Task: estimate the DFT-r2SCAN result for a (110)-oriented surface of FrScTe₂ (francium scandium telluride) in C2/c, monoclinic.
Answer: surface energy σ 0.27 J/m²

Q: What does DFT-r2SCAN give for a (112̄2)-oriented surface of Sr₉Lu₃ScGa₂O₁₈ in P3̄c1, trigonal?
A: The surface energy σ is 1.29 J/m².

Task: estimate the DFT-r2SCAN result for a (114)-oriented surface of Ni₄IrB₃ (nickel iridium boride) in I4/mcm, tetragonal (no spin).
Answer: surface energy σ 1.89 J/m²

Task: estimate the r2SCAN+rVV10 result for a (010)-oriented surface of wurtz-stannite Ag₂CdGeS₄.
Answer: surface energy σ 0.33 J/m²